Calculated properties

At the DFT-r2SCAN level, Ca3Al2P4 (Pnnm, orthorhombic) shows a shear modulus G of 39.1 GPa, an E-modulus of 95.5 GPa, a Poisson coefficient of 0.22, a crystal density of 2.47 g/cm^3, a bulk modulus (K) of 52.4 GPa and a universal anisotropy index A^U of 1.0. Measurements on Ca3Al2P4 (monoclinic, C2/c) find a density of 2.474 g/cm³ (200 K, calculated from X-ray cell).